Al3B2P5 in R3m, Ga substituting for Al (site 2 of 3), 1 in 9
functional: DFT (r2SCAN)
ΔE_sub: 0.30 eV

In2PbF4 in I4/mmm, sheet, 3 layers
functional: HISS+SOC
electron affinity: 3.49 eV

Mn4FeNi5 in C2/m, (110) surface, 7.7 Å film
functional: hybrid DFT (HSE06)
computed energy band gap: 0.00 eV

stibnite Sb2S3, Se_S (3-fold site), 1 out of 24
functional: rVV10
computed largest gap near E_F: 1.146 eV
computed ε(lowest unoccupied) − ε(highest occupied): 1.146 eV
experiment: undoped Sb2S3 (Pnma): band gap = 1.68 eV

Y6As5Bi in C2/m, (010) surface, 18.6 Å film
functional: DFT (PBEsol)
surface formation energy: 1.54 J/m²

NbPtCu2Ni2 in Imm2
functional: DFT-LDA
DOS near E_F (about ±0.4 eV): 0.611 states/eV per atom

HgZn4Se2Te3 in R3m, (11-20) surface, 6.3 Å thick layer
functional: AM05
remark: doubtful: it includes the strain energy of another functional's geometry
surface formation energy: 0.28 J/m²

Zn4S2SeTe in P-4m2, neutral Vac_S, 32-atom supercell
functional: hybrid DFT (HSE06)
computed largest gap near E_F: 2.111 eV
computed ε(lowest unoccupied) − ε(highest occupied): 2.111 eV

A15 Zr3Au
functional: DFT-LDA
DOS near E_F (about ±0.4 eV): 1.064 states/eV per atom

InSb in Cmcm, Mn_In (site 1 of 2), with 16.7% manganese
functional: DFT (r2SCAN)
DOS near E_F (about ±0.4 eV): 0.364 states/eV per atom
spin polarization near E_F: 2.41 %
net spin magnetization integrated over the cell: 4.769 μB
largest atomic spin magnetic moment: 4.640 μB

CsMg4PAs2 in P4/mmm, Sn substituting for P, 1 in 4
functional: r²SCAN+rVV10
net spin magnetization integrated over the cell: 1 μB
largest atomic spin magnetic moment: 0.187 μB

AgCu3 in R-3m, (11-20) surface, 6.6 Å film
functional: BEEF-vdW
E_vac − E_F: 4.44 eV

MnFe4 in Fmmm, (010) surface, 7.8 Å thick layer
functional: rMS-RPBEl
remark: doubtful: it includes the strain energy of another functional's geometry
surface formation energy: 2.61 J/m²

La2CuIn7 in P4mm
functional: optB88-vdW
DOS near E_F (about ±0.4 eV): 0.441 states/eV per atom

Rh4Ag5 in I4/mmm
functional: DFT (r2SCAN)
R(589 nm): 67.76 %
real refractive index (589 nm): 2.836
extinction coefficient k at 193 nm: 1.547

CdZn2O3 in I-4m2, (100) surface, 6.6 Å thick layer
functional: WC
IP: 5.34 eV

BeTi in Pm-3m, neutral Vac_Be, 64-atom simulation cell, Be-rich chemical potentials
functional: DFT (r2SCAN)
ΔE_f: 1.83 eV

MgLa14Bi in P4/mmm, neutral Vac_La (site 2 of 5), 32-atom supercell
functional: DFT (PBEsol)
DOS near E_F (about ±0.4 eV): 1.417 states/eV per atom

Sr3MgAg8 in Cm, neutral Vac_Ag (site 2 of 4), 36-site supercell, all Δμ = 0 relative to the elemental phases
functional: r²SCAN+D3(BJ)
remark: doubtful: it includes the strain energy of another functional's geometry
ΔE_f: 0.98 eV

IrRh4 in R-3m, (10-11) surface, 9.3 Å thick layer
functional: DFT (r2SCAN)
surface formation energy: 2.68 J/m²

Ag2TeI6 in R-3
functional: PBEsol+D3
hole effective mass m_h* harmonically averaged over directions: 0.922 mₑ
polycrystalline shear modulus in the Voigt-Reuss-Hill approximation: 11.07 GPa
Hill-averaged Young's modulus: 29.00 GPa
elastic constant C11: 45.93 GPa
elastic constant C12: 18.05 GPa
elastic constant C13: 17.69 GPa

GdPd2O4 in I41/a, neutral Vac_O, 28-site supercell, all Δμ = 0 relative to the elemental phases
functional: MACE-MPA-0 (machine-learned potential)
ΔE_f: 2.62 eV

Ag3PSe4 in I-42m, Au substituting for Ag (site 1 of 2), 1 in 12
functional: PET-OMAD-S (machine-learned potential)
ΔE_sub: 0.45 eV

SrMg2Zn2 in I4/mmm
functional: HSEsol
computed energy band gap: 0.00 eV

Pb5SSe3Te in Cm, (010) surface, 8.7 Å film
functional: HISS
computed energy band gap: 1.88 eV

Co2Al5 in P63/mmc, Cd_Al (next to 10 Al and 3 Co), 1 out of 20
functional: DFT (PBEsol)
ΔE_sub: 1.07 eV

BaAg3In4 in P4/mmm
functional: r²SCAN+SOC
remark: doubtful: it includes the strain energy of another functional's geometry
E_f: -0.26 eV per atom

MgRuIn2 in Cmcm, (110) surface, 9.7 Å film
functional: hybrid DFT (HSE06)
E_vac − E_F: 3.62 eV

TiCu2Al in Fm-3m, (110) surface, 6.3 Å film
functional: r²SCAN+D3(BJ)
surface formation energy: 2.39 J/m²

Mg14YSn in P-6m2, neutral Vac_Mg (next to 12 Mg), 32-site supercell, all Δμ = 0 relative to the elemental phases
functional: optB88-vdW
remark: doubtful: it includes the strain energy of another functional's geometry
ΔE_f: 0.94 eV

RbNaIrF6 in P312, neutral Li_i, 27-site supercell, all Δμ = 0 relative to the elemental phases
functional: hybrid DFT (HSE06)
remark: doubtful: it includes the strain energy of another functional's geometry
ΔE_f: -3.01 eV

BaNi2Ga2 in I4/mmm
functional: DFT (PBEsol)
elastic constant C33: 84.06 GPa
elastic constant C44: 35.54 GPa
Poisson's ratio (Voigt–Reuss–Hill average): 0.369
v_L (polycrystal): 3.579 km s⁻¹
shear sound speed (polycrystalline): 1.629 km s⁻¹
θ_D from elastic constants: 207.3 K